Simulation summary

## monoclinic Co6Pd [C2/m]
PBEsol results
average DOS within approximately ±0.2 eV of the Fermi level: 0.976 states/eV per atom
spin polarisation near the Fermi level: -70.27 %
largest local magnetic moment (spin contribution): 1.669 μ_B

## Sc2MnCuGa4 [Amm2]
r2SCAN results
average DOS within approximately ±0.2 eV of the Fermi level: 0.469 states/eV per atom
spin polarisation near the Fermi level: -47.24 %
largest local magnetic moment (spin contribution): 3.087 μ_B

## orthorhombic Mo6Ta [Fmmm]
r²SCAN+SOC results
average DOS within approximately ±0.2 eV of the Fermi level: 0.473 states/eV per atom

## tetragonal Al4Ni5Ge [P4/mmm]
r2SCAN results
average DOS within approximately ±0.2 eV of the Fermi level: 0.383 states/eV per atom

## tetragonal MoSi2 [P4/mmm], lattice parameters set to FeSi2 values
r2SCAN results
average DOS within approximately ±0.2 eV of the Fermi level: 0.598 states/eV per atom
mean carrier speed at the Fermi energy: 3.979 10⁵ m/s

## tetragonal Al2La4O [I4/mmm], +2.4% [110]/[001] shear strain
r2SCAN results
average DOS within approximately ±0.2 eV of the Fermi level: 0.693 states/eV per atom
E_strain: 0.718 meV per atom
shear stress τ: 0.324 GPa

## GdCu2 [Imma], +3% biaxial strain in the (001) plane, other dimensions held
HSEsol results
average DOS within approximately ±0.2 eV of the Fermi level: 0.547 states/eV per atom
spin polarisation near the Fermi level: 9.06 %
largest local magnetic moment (spin contribution): 7.189 μ_B

## ZrScP4 [P6/mmm]
r2SCAN results
average DOS within approximately ±0.2 eV of the Fermi level: 0.489 states/eV per atom

## orthorhombic GaIn3Te4 [Pmmm]
PBEsol results
average DOS within approximately ±0.2 eV of the Fermi level: 0.444 states/eV per atom

## tetragonal Sn2Os [I4/mcm], +1.5% [100] uniaxial strain
OFR2 results
average DOS within approximately ±0.2 eV of the Fermi level: 0.802 states/eV per atom

## tetragonal AgTi2 [I4/mmm], -1.5% [001] uniaxial strain
mBEEF results
average DOS within approximately ±0.2 eV of the Fermi level: 0.472 states/eV per atom
mean carrier speed at the Fermi energy: 4.153 10⁵ m/s

## cubic LiS [Fm-3m]
PBEsol results
average DOS within approximately ±0.2 eV of the Fermi level: 0.873 states/eV per atom
mean carrier speed at the Fermi energy: 4.572 10⁵ m/s
energy per atom referenced to the P63/mmc structure: 416.7 meV per atom